Calculations on a randomly mixed alloy of HgxPb1−xTe (x = 0.939) (space group F-43m, cubic) with r2SCAN+rVV10 (remark: The cell didn't keep the structure that is given, since its atoms moved up to 2.0 Å from their sites, so its values are those of a distorted form; The semilocal gap was 0.24 eV narrower at other k-points than at the end members' valleys, so the gap is too wide by about that) yield an E_form of -0.16 eV atom⁻¹.
Calculations on magnesium chloride diammoniate (Mg(NH3)2Cl2) (space group C2/m, monoclinic) with r2SCAN+rVV10 yield an E_form of -0.97 eV atom⁻¹. Experimentally, Mg(NH3)2Cl2 (Cmmm) has a formation enthalpy of -895.3 kJ/mol (single crystal).
With r²SCAN, we obtain for a randomly mixed alloy of (YxIn1−x)2O3 (x = 0.375) (space group Ia-3, cubic) an E_form of -2.58 eV atom⁻¹.
Calculations on CuSrBaSi (space group R3m, rhombohedral) with r2SCAN+rVV10 yield an E_form of -0.33 eV atom⁻¹.